Compound & Functional & Remark & Reaction threshold energy from thermochemistry at 0 K [eV] \\
\hline
gas-phase dissociative ionization e⁻ + ZrMeF3 → ZrF3 + CH3⁺ + 2 e⁻ & r2SCAN-D4//ωB97X-D3(BJ) & not checked against measurements & 13.12 \\